Crystal & Symmetry & Case & Method & Result \\
\hline
AuPd7 & Fm-3m, no. 225 & - & LDA & DOS near E_F (about ±0.2 eV) 1.929 states/eV per atom \\
RbLi2BrCl2 & Immm & -1.6% uniaxial strain along [010] & r2SCAN+rVV10 & m_e* 0.41 m_0 \\